Calculations on the 121Sb Mössbauer spectrum of cuprostibite (dicopper antimonide) with r2SCAN meta-GGA yield a chemical isomer shift of antimony with respect to InSb of -0.34 mm/s, a Sb Mössbauer quadrupole coupling constant e²qQ of 3.58 mm/s, an antimony electric field gradient (V_zz) of -8.17 ×10²¹ V/m² and an asymmetry parameter of the electric field gradient at Sb of 0.00.

With r²SCAN+rVV10, we obtain for the 121Sb Mössbauer spectrum of cesium potassium gold antimonide Cs3K2AuSb2 [R-3m] a chemical isomer shift of antimony with respect to InSb of 1.07 mm/s, a Sb Mössbauer quadrupole coupling constant e²qQ of -5.94 mm/s, an antimony electric field gradient (V_zz) of 13.6 ×10²¹ V/m² and an asymmetry parameter of the electric field gradient at Sb of 0.00.

With r2SCAN meta-GGA, we obtain for the 121Sb Mössbauer spectrum of PdSiSb [P21/c] a chemical isomer shift of antimony with respect to InSb of -0.62 mm/s, a Sb Mössbauer quadrupole coupling constant e²qQ of -4.25 mm/s, an antimony electric field gradient (V_zz) of 9.69 ×10²¹ V/m² and an asymmetry parameter of the electric field gradient at Sb of 0.53.

With r²SCAN+rVV10, we obtain for the 121Sb Mössbauer spectrum of Sn2SbTe [R-3m] a chemical isomer shift of antimony with respect to InSb of -0.70 mm/s, a Sb Mössbauer quadrupole coupling constant e²qQ of -0.95 mm/s, an antimony electric field gradient (V_zz) of 2.16 ×10²¹ V/m² and an asymmetry parameter of the electric field gradient at Sb of 0.00.

With r2SCAN meta-GGA, we obtain for the 121Sb Mössbauer spectrum of lanthanum rhodium copper antimonide La2Rh5Cu2Sb [P4/mbm] a chemical isomer shift of antimony with respect to InSb of 1.89 mm/s, a Sb Mössbauer quadrupole coupling constant e²qQ of -2.34 mm/s, an antimony electric field gradient (V_zz) of 5.34 ×10²¹ V/m² and an asymmetry parameter of the electric field gradient at Sb of 0.00.

With r2SCAN meta-GGA, we obtain for the 121Sb Mössbauer spectrum of silver indium antimonide Ag14InSb [Amm2] a chemical isomer shift of antimony with respect to InSb of -2.08 mm/s, a Sb Mössbauer quadrupole coupling constant e²qQ of 1.19 mm/s, an antimony electric field gradient (V_zz) of -2.71 ×10²¹ V/m² and an asymmetry parameter of the electric field gradient at Sb of 0.78.

With r2SCAN meta-GGA, we obtain for the 121Sb Mössbauer spectrum of La8Ge5Sb [I-4] a chemical isomer shift of antimony with respect to InSb of 1.18 mm/s, a Sb Mössbauer quadrupole coupling constant e²qQ of -2.78 mm/s, an antimony electric field gradient (V_zz) of 6.33 ×10²¹ V/m² and an asymmetry parameter of the electric field gradient at Sb of 0.00.

With r2SCAN meta-GGA, we obtain for the 121Sb Mössbauer spectrum of LuGd2SbO7 [Imma] a chemical isomer shift of antimony with respect to InSb of 8.22 mm/s, a Sb Mössbauer quadrupole coupling constant e²qQ of -4.53 mm/s, an antimony electric field gradient (V_zz) of 10.3 ×10²¹ V/m² and an asymmetry parameter of the electric field gradient at Sb of 0.39.

With r2SCAN meta-GGA, we obtain for the 121Sb Mössbauer spectrum of V6GeSb [Pm-3] a chemical isomer shift of antimony with respect to InSb of 3.48 mm/s and a Sb Mössbauer quadrupole coupling constant e²qQ of 0.00 mm/s.

With r2SCAN meta-GGA, we obtain for the 121Sb Mössbauer spectrum of CaSbO2I [Cmcm] a chemical isomer shift of antimony with respect to InSb of -4.69 mm/s, a Sb Mössbauer quadrupole coupling constant e²qQ of 10.67 mm/s, an antimony electric field gradient (V_zz) of -24.3 ×10²¹ V/m² and an asymmetry parameter of the electric field gradient at Sb of 0.18.

With r²SCAN+rVV10, we obtain for the 121Sb Mössbauer spectrum of Bi3Y8SbTe4 [R-3m] a chemical isomer shift of antimony with respect to InSb of 1.72 mm/s, a Sb Mössbauer quadrupole coupling constant e²qQ of -0.69 mm/s, an antimony electric field gradient (V_zz) of 1.58 ×10²¹ V/m² and an asymmetry parameter of the electric field gradient at Sb of 0.00.

With r2SCAN meta-GGA, we obtain for the 121Sb Mössbauer spectrum of gold tin antimonide Au4SnSb [F-43m] a chemical isomer shift of antimony with respect to InSb of -5.14 mm/s and a Sb Mössbauer quadrupole coupling constant e²qQ of 0.00 mm/s.

With r2SCAN meta-GGA, we obtain for the 121Sb Mössbauer spectrum of lithium gadolinium rhodium antimonide LiGdRhSb [F-43m] a chemical isomer shift of antimony with respect to InSb of 2.43 mm/s, a Sb Mössbauer quadrupole coupling constant e²qQ of -0.02 mm/s, an antimony electric field gradient (V_zz) of 0.042 ×10²¹ V/m² and an asymmetry parameter of the electric field gradient at Sb of 0.00.

With r2SCAN meta-GGA, we obtain for the 121Sb Mössbauer spectrum of barium nickel antimonide BaNi5Sb2 [Immm] a chemical isomer shift of antimony with respect to InSb of 1.78 mm/s, a Sb Mössbauer quadrupole coupling constant e²qQ of 5.62 mm/s, an antimony electric field gradient (V_zz) of -12.8 ×10²¹ V/m² and an asymmetry parameter of the electric field gradient at Sb of 0.30.

Calculations on the 121Sb Mössbauer spectrum of Rh2KSbAs [I4mm] with r2SCAN meta-GGA yield a chemical isomer shift of antimony with respect to InSb of 0.27 mm/s, a Sb Mössbauer quadrupole coupling constant e²qQ of 5.21 mm/s, an antimony electric field gradient (V_zz) of -11.9 ×10²¹ V/m² and an asymmetry parameter of the electric field gradient at Sb of 0.00.

With r²SCAN+rVV10, we obtain for the 121Sb Mössbauer spectrum of GaSbTe3 [P21/m] a chemical isomer shift of antimony with respect to InSb of -6.10 mm/s, a Sb Mössbauer quadrupole coupling constant e²qQ of 1.01 mm/s, an antimony electric field gradient (V_zz) of 2.30 ×10²¹ V/m² and an asymmetry parameter of the electric field gradient at Sb of 1.

With r2SCAN meta-GGA, we obtain for the 121Sb Mössbauer spectrum of Ti3Ta3Sb2 [R32] a chemical isomer shift of antimony with respect to InSb of 3.34 mm/s, a Sb Mössbauer quadrupole coupling constant e²qQ of -0.32 mm/s, an antimony electric field gradient (V_zz) of 0.73 ×10²¹ V/m² and an asymmetry parameter of the electric field gradient at Sb of 0.00.

Calculations on the 121Sb Mössbauer spectrum of scandium cobalt antimonide Sc4CoSb [C2/c] with r2SCAN meta-GGA yield a chemical isomer shift of antimony with respect to InSb of 1.57 mm/s.

Calculations on the 121Sb Mössbauer spectrum of A15 V3Sb [Pm-3n] with r2SCAN meta-GGA yield a chemical isomer shift of antimony with respect to InSb of 3.58 mm/s and a Sb Mössbauer quadrupole coupling constant e²qQ of 0.00 mm/s.

With r2SCAN meta-GGA, we obtain for the 121Sb Mössbauer spectrum of Li3Sb [Fm-3m] a chemical isomer shift of antimony with respect to InSb of 1.91 mm/s and a Sb Mössbauer quadrupole coupling constant e²qQ of 0.00 mm/s.

Calculations on the 121Sb Mössbauer spectrum of neptunium antimonide [P4/mmm] with r²SCAN+rVV10 yield a chemical isomer shift of antimony with respect to InSb of 0.43 mm/s, a Sb Mössbauer quadrupole coupling constant e²qQ of -9.85 mm/s, an antimony electric field gradient (V_zz) of 22.5 ×10²¹ V/m² and an asymmetry parameter of the electric field gradient at Sb of 0.10.

Calculations on the 121Sb Mössbauer spectrum of Zr6SnSb [Amm2] with r2SCAN meta-GGA yield a chemical isomer shift of antimony with respect to InSb of 2.37 mm/s, a Sb Mössbauer quadrupole coupling constant e²qQ of -1.50 mm/s, an antimony electric field gradient (V_zz) of 3.42 ×10²¹ V/m² and an asymmetry parameter of the electric field gradient at Sb of 0.15.

With r2SCAN meta-GGA, we obtain for the 121Sb Mössbauer spectrum of Zr5Si2Sb2 [Cmce] a chemical isomer shift of antimony with respect to InSb of 1.52 mm/s, a Sb Mössbauer quadrupole coupling constant e²qQ of -3.19 mm/s, an antimony electric field gradient (V_zz) of 7.27 ×10²¹ V/m² and an asymmetry parameter of the electric field gradient at Sb of 0.54.

Calculations on the 121Sb Mössbauer spectrum of AlIn2SbSe6 [C2/c] with r²SCAN+rVV10 yield a chemical isomer shift of antimony with respect to InSb of -6.94 mm/s, a Sb Mössbauer quadrupole coupling constant e²qQ of 3.32 mm/s, an antimony electric field gradient (V_zz) of -7.57 ×10²¹ V/m² and an asymmetry parameter of the electric field gradient at Sb of 0.47.

With r2SCAN meta-GGA, we obtain for the 121Sb Mössbauer spectrum of CoCuSb2 [P-3m1] a chemical isomer shift of antimony with respect to InSb of 0.31 mm/s, a Sb Mössbauer quadrupole coupling constant e²qQ of -4.77 mm/s, an antimony electric field gradient (V_zz) of 10.9 ×10²¹ V/m² and an asymmetry parameter of the electric field gradient at Sb of 0.00.

Calculations on the 121Sb Mössbauer spectrum of scandium tin antimonide Sc5Sn2Sb [I4/mcm] with r2SCAN meta-GGA yield a chemical isomer shift of antimony with respect to InSb of 1.74 mm/s, a Sb Mössbauer quadrupole coupling constant e²qQ of -0.60 mm/s, an antimony electric field gradient (V_zz) of 1.38 ×10²¹ V/m² and an asymmetry parameter of the electric field gradient at Sb of 0.00.

With r²SCAN+rVV10, we obtain for the 121Sb Mössbauer spectrum of InSbSeS2 [P21/m] a chemical isomer shift of antimony with respect to InSb of -6.45 mm/s, a Sb Mössbauer quadrupole coupling constant e²qQ of -8.77 mm/s, an antimony electric field gradient (V_zz) of 20.0 ×10²¹ V/m² and an asymmetry parameter of the electric field gradient at Sb of 0.92.

Calculations on the 121Sb Mössbauer spectrum of C16H19N2Sb [P-1] with r²SCAN+rVV10 yield a chemical isomer shift of antimony with respect to InSb of -1.87 mm/s, a Sb Mössbauer quadrupole coupling constant e²qQ of 17.33 mm/s, an antimony electric field gradient (V_zz) of -39.5 ×10²¹ V/m² and an asymmetry parameter of the electric field gradient at Sb of 0.23.

Calculations on the 121Sb Mössbauer spectrum of MnRbSbSe3 [Cmc21] with r²SCAN+rVV10 yield a chemical isomer shift of antimony with respect to InSb of -7.45 mm/s, a Sb Mössbauer quadrupole coupling constant e²qQ of 1.54 mm/s, an antimony electric field gradient (V_zz) of -3.50 ×10²¹ V/m² and an asymmetry parameter of the electric field gradient at Sb of 0.37.

Calculations on the 121Sb Mössbauer spectrum of Ba2Ir4Sn3Sb [P-4m2] with r2SCAN meta-GGA yield a chemical isomer shift of antimony with respect to InSb of 1.40 mm/s, a Sb Mössbauer quadrupole coupling constant e²qQ of 5.42 mm/s, an antimony electric field gradient (V_zz) of -12.4 ×10²¹ V/m² and an asymmetry parameter of the electric field gradient at Sb of 0.00.

Calculations on the 121Sb Mössbauer spectrum of FeCu2SbO6 [P1] with r2SCAN meta-GGA yield a chemical isomer shift of antimony with respect to InSb of 7.29 mm/s, a Sb Mössbauer quadrupole coupling constant e²qQ of 1.34 mm/s, an antimony electric field gradient (V_zz) of -3.05 ×10²¹ V/m² and an asymmetry parameter of the electric field gradient at Sb of 0.57.

Calculations on the 121Sb Mössbauer spectrum of CrBaSbO6 [P312] with r2SCAN meta-GGA yield a chemical isomer shift of antimony with respect to InSb of 7.42 mm/s, a Sb Mössbauer quadrupole coupling constant e²qQ of -0.74 mm/s, an antimony electric field gradient (V_zz) of 1.69 ×10²¹ V/m² and an asymmetry parameter of the electric field gradient at Sb of 0.06.